DFT results

free-standing Hf0.5Zr0.5O2 slab (parent phase: antipolar orthorhombic Pbca, orientation: (011), cation layers: 8), indexed using lattice parameters 10.0, 5.2 and 5.1 Å, alternating planes of hafnium and zirconium, uptake of 3 H2O per 73 Å² cell on each face by r2SCAN+rVV10 (remark: not checked against measurements; sensitive to the arrangement of H) -> mean Bader charge of the cations in cation layer 1 from the higher-vacuum-level face 2.65 e, mean Bader charge of the cations in cation layer 2 from the higher-vacuum-level face 2.67 e, mean Bader charge of the cations in cation layer 3 from the higher-vacuum-level face 2.67 e, mean Bader charge of the cations in cation layer 4 from the higher-vacuum-level face 2.67 e, mean Bader charge of the cations in cation layer 5 from the higher-vacuum-level face 2.67 e, mean Bader charge of the cations in cation layer 6 from the higher-vacuum-level face 2.67 e